First-principles data

With r2SCAN+rVV10//rev-vdW-DF2, we obtain for *CHC(O)CCHO → *CC(O)CCHO + *H over Ir(100) (remark: the same calculation in rev-vdW-DF2 missed its lab check) an activation barrier from the adsorbed reactant of 1.02 eV.